Calculations on a Ga atom (bonded to 5 O; to 4 O without the defect; 2.37 Å from the defect) at interstitial H (charge -1; as a hydroxyl; nearest metals Ga at 2.4 Å, Ga at 2.4 Å, Ga at 2.5 Å, Ga at 2.8 Å and Ga at 3.2 Å) in Ga₂O₃ in the amorphous phase with DFT-r2SCAN (remark: such values missed their lab check; a learned potential made the glass; metals trap two of the electrons, and in HSE06 such forms are almost never as stable as charge +1; includes a lasting rearrangement of the glass) yield a gallium-71 quadrupolar coupling C_Q of 19.5 MHz and an asymmetry parameter of the nuclear quadrupole interaction of 0.12.
With transition-state theory on rev-vdW-DF2//r2SCAN+rVV10, we obtain for the reaction Ta(NMe2)5 → C10H29N5Ta* + H* (by C-H scission; Ta(NMe2)5 = pentakis(dimethylamido)tantalum) at a full inhibitor layer of butanethiol (bound by BuSH → C4H9S* + ½ H2; 5.7 per nm²) on bare Ru(0001) slab (supercell area 1.57 nm², p_gas = 10 Pa) (remark: not checked against measurements; a surface atom is drawn up, over an unknown barrier; from a constrained structure, not a true saddle; with estimated vibrations) an Arrhenius activation energy referenced to the adsorbed state at 250 °C of 6.39 eV, a log10 of the first-order rate constant for reaction of the adsorbed species, in s⁻¹, at 250 °C of -52.0 and a log10 of the reactive sticking coefficient at 250 °C of -67.3.